thermal ALD of Ru on Ru(0001) from Ru(CO)5, then O3, doses: 10 Pa for 2 s then 100 Pa for 10 s, with 5 s purges
functional: a mean-field microkinetic model on r2SCAN+rVV10//rev-vdW-DF2 (worse than guessing on published processes)
remark: this model missed its lab check; the model has no sink for the precursor's carbon, so any that stays limits growth; no sign that the precursor is stable
highest temperature of the ALD window (scanned from 50 to 400 °C): 125 °C

Pt(acac)2–CH3CH2I–H2 thermal ALD process for Pt on Pt(111), doses: 10 Pa for 2 s then 100 Pa for 10 s then 100 Pa for 10 s, with 5 s purges, acac: acetylacetonate
functional: a mean-field microkinetic model on r2SCAN+rVV10//rev-vdW-DF2 (worse than guessing on published processes)
remark: this model missed its lab check; the model has no sink for the precursor's carbon, so any that stays limits growth; no sign that the precursor is stable
highest temperature of the ALD window (scanned from 50 to 400 °C): 400 °C